First-principles data

monoclinic zirconia [P2_1/c], Si atom occupying a Zr lattice site neighboring an Y atom occupying a Zr lattice site, charge 0, spin 1/2, about C1 symmetry, nucleus: Zr with 7 O at 2.05 to 2.22 Å, 2.19 Å from the atom with the most spin | DD-PBE0 on HSE06 geometries (remark: a lower, rearranged state exists) | net spin within the atom's Voronoi cell -0.015 electrons
silicon (Si), substitutional Te neighboring substitutional Zn, charge +1, spin 1/2, about Cs symmetry, nucleus: Si with 3 Si at 2.32 to 2.36 Å and 1 Zn at 2.39 Å, with the most spin, mean of 2 alike | DD-PBE0 on HSE06 geometries (remark: probably depends on the cell's size) | net spin within the atom's Voronoi cell 0.113 electrons